Crystal  Space group  Method  Result
CuHgInS3  P1  SOGGA11  average volume per atom 24.3 Å3/atom
Zn2SnSiN4  I-4, #82  PBEsol  harmonic mean of the directional hole effective masses 1.158 m_0; G_VRH 87.38 GPa; Young's modulus (Voigt–Reuss–Hill average) 224.9 GPa; elastic modulus C11 244.6 GPa; elastic modulus C12 134.9 GPa